First-principles data

DFT-PBEsol gives monoclinic P21/c Hf0.5Zr0.5O2 doped with 12.5% Ce on the cation sites (clamped to the polar phase's (001) plane at -2% biaxial strain, in its own lowest orientation, one quasi-random Hf14Zr14Ce4O64 cell) (remark: not checked against measurements; the monoclinic phase is strongly distorted) a calculated VBM–CBM gap (counting any defect levels) of 2.28 eV.
HSE06 on r²SCAN+rVV10 geometries gives rutile TiO2 with 2 Ti replaced by Y and 1 oxygen vacancy in a supercell of 8 formula units (lowest arrangement found, (001) film at +2% biaxial strain, space group Imm2) (remark: not checked against measurements) a calculated VBM–CBM gap of 4.16 eV.
DFT-PBEsol predicts that V/N co-substituted anatase TiO2 with 1 V on the Ti sublattice and 1 N on the O sublattice per 8 f.u. (lowest arrangement found, stress-free, space group Cm) (remark: not checked against measurements) has a calculated VBM–CBM gap of 1.61 eV.
DFT-PBEsol gives the perovskite phase of LaAlO3 ((110) film at 0% biaxial strain, space group C2/c) (remark: not checked against measurements; its symmetry isn't settled) a calculated VBM–CBM gap of 3.89 eV.
hybrid DFT (HSE06) predicts that Cd-doped tetragonal (P42/nmc) HfO2 with Cd on 3.12% of cation sites and compensating vacancies on 1.56% of O sites (stress-free, one quasi-random Hf31CdO63 cell) (remark: not checked against measurements; the tetragonal cell is distorted, and is tetragonal only on average) has a calculated VBM–CBM gap (counting any defect levels) of 5.30 eV.
HSE06 on r²SCAN+rVV10 geometries predicts that layered hexagonal (held flat) GaN with La on 33.3% of the cation sites (clamped to the wurtzite phase's (0001) plane at +3% biaxial strain, one quasi-random Ga32La16N48 cell) (remark: this method missed its lab check) has a calculated VBM–CBM gap (counting any defect levels) of 2.10 eV.
HSE06 on r²SCAN+rVV10 geometries predicts that Hf0.5Zr0.5O2:Co (Pca2₁, 6.25% cation-site substitution, 3.12% of O sites vacant for charge balance) (stress-free, one quasi-random Hf15Zr15Co2O62 cell, lowest unconstrained path found for polarization reversal in 32 formula units) has a calculated VBM–CBM gap (at the transition state) of 4.41 eV.
HSE06 on r²SCAN+rVV10 geometries gives monoclinic (P21/c) ZrO2 with Zn on 6.25% of the cation sites and compensating vacancies on 3.12% of the O sites (stress-free, one quasi-random Zr30Zn2O62 cell) (remark: not checked against measurements) a calculated VBM–CBM gap (counting any defect levels) of 5.02 eV.
r²SCAN+rVV10 predicts that wurtzite GaN with Mg on 33.3% of the cation sites and Ta on 16.7% of the cation sites (stress-free, one quasi-random Ga24Mg16Ta8N48 cell) (remark: the same calculation in HSE06 missed its lab check) has a calculated VBM–CBM gap (counting any defect levels) of 1.86 eV.
DFT (r2SCAN) gives P42/nmc-phase HfO2 with 6.25% La and 6.25% Y cation substitution, compensated by vacancies on 3.12% of the O sites (stress-free, one quasi-random Hf28La2Y2O62 cell) (remark: not checked against measurements; the tetragonal cell is distorted, and is tetragonal only on average) a calculated VBM–CBM gap (counting any defect levels) of 4.77 eV.
hybrid DFT (HSE06) gives wurtzite AlN with Zn on 8.33% of the cation sites and Ge on 8.33% of the cation sites (stress-free, one quasi-random Al40Zn4Ge4N48 cell) (remark: this method missed its lab check) a calculated VBM–CBM gap (counting any defect levels) of 4.19 eV.
HSE06 on r²SCAN+rVV10 geometries predicts that a bilayer of H-WSTe (S-W-Te from the bottom) on MoSe2 in AbA BcB stacking (sites lettered from the bottom, anions in capitals, strained to a common lattice) (remark: not checked against measurements) has a calculated VBM–CBM gap of 1.14 eV.
G0W0@PBEsol on r²SCAN+rVV10 geometries predicts that anatase-phase TiO2 ((112) film at +3% biaxial strain, space group C2/c) (remark: not checked against measurements) has a calculated VBM–CBM gap of 3.82 eV.
hybrid DFT (HSE06) predicts that Al-doped polar orthorhombic (Pca2_1) Hf0.5Zr0.5O2 with Al on 6.25% of cation sites, compensating vacancies on 1.56% and uncompensated vacancies on 3.12% of the O sites (stress-free, one quasi-random Hf15Zr15Al2O61 cell) (remark: not checked against measurements) has a calculated VBM–CBM gap (counting any defect levels) of 2.19 eV.
r²SCAN+rVV10 predicts that Pbcn HfO2 with Sn on 6.25% of the cation sublattice and 3.12% of the O sublattice vacant, uncompensated (stress-free, one quasi-random Hf30Sn2O62 cell) (remark: not checked against measurements) has a calculated VBM–CBM gap (counting any defect levels) of 3.62 eV.
DFT (LDA) gives monoclinic (P21/c) HfO2 with Al on 12.5% of the cation sites, Ti on 6.25% of the cation sites and compensating vacancies on 3.12% of the O sites (stress-free, one quasi-random Hf26Al4Ti2O62 cell) (remark: not checked against measurements) a calculated VBM–CBM gap (counting any defect levels) of 2.93 eV.